Task: estimate the HSE06@PBE result for a free-standing 2D crystal of Hf2PtS5Se (+1% in-plane uniaxial strain perpendicular to the shortest lattice vector).
Answer: computed band gap 1.9 eV